ferroelectric LN ([0001], [1-100] shear strain component = +1.2%) was studied in rSCAN, where its calculated band-gap energy equals 4.0 eV. Experimentally, unstrained LiNbO3 (R3c) has an optical gap of 3.85 eV (single crystal, congruent composition, absorption edge at 322 nm).
Within r2SCAN meta-GGA, ordered CdSe0.6Te0.4 [C2/m] is found to have a ⟨d_NN⟩ (Cd site, 6-fold coordination) of 2.931 Å.